{"formula": "CaZnGe", "sg": "P6_3/mmc, No. 194", "xc": "HSE06", "remark": "without LO-TO splitting", "top optical phonon [cm-1]": 235}
{"formula": "ordered MgSe0.5Te0.5", "sg": "P4/mmm, No. 123", "xc": "PET-MAD-S 1.6 (machine-learned potential)", "remark": "without LO-TO splitting", "top optical phonon [cm-1]": 238}
{"formula": "iron monoboride", "sg": "P-6m2, No. 187", "case": "+2.25% equibiaxial strain in (11-20), other strain components zero", "xc": "LDA", "remark": "without LO-TO splitting", "top optical phonon [cm-1]": 602}
{"formula": "BaAlZn2", "sg": "Fm-3m", "xc": "PBEsol", "remark": "without LO-TO splitting", "top optical phonon [cm-1]": 162}
{"formula": "Co2Ir", "sg": "P-6m2", "xc": "PBEsol", "remark": "not the ground state; without LO-TO splitting", "top optical phonon [cm-1]": 286}
{"formula": "YCo2P2", "sg": "I4/mmm, No. 139", "xc": "SevenNet-l3i5 (machine-learned potential)", "remark": "without LO-TO splitting", "top optical phonon [cm-1]": 370}
{"formula": "LuHAt2", "sg": "P6_3/mmc, No. 194", "case": "P = 2 GPa", "xc": "HSE06+D3", "remark": "without LO-TO splitting", "top optical phonon [cm-1]": 909}
{"formula": "Zr2SnS2Se4", "sg": "P3m1, No. 156", "xc": "MACE-MPA-0+D3(BJ) (machine-learned potential)", "remark": "without LO-TO splitting", "top optical phonon [cm-1]": 310}
{"formula": "YTiAl", "sg": "P4/nmm, No. 129", "xc": "HSE06", "remark": "without LO-TO splitting", "top optical phonon [cm-1]": 291}
{"formula": "CoAsO4", "sg": "C2/m, No. 12", "case": "P = 2 GPa", "xc": "rVV10", "remark": "without LO-TO splitting", "top optical phonon [cm-1]": 631}
{"formula": "Ba2HgO2Cl2", "sg": "C2/m, No. 12", "xc": "r2SCAN+D3(BJ)-ATM", "remark": "without LO-TO splitting", "top optical phonon [cm-1]": 603}
{"formula": "AgTlSnCl5F", "sg": "P1", "xc": "r2SCAN+rVV10", "remark": "without LO-TO splitting", "top optical phonon [cm-1]": 487}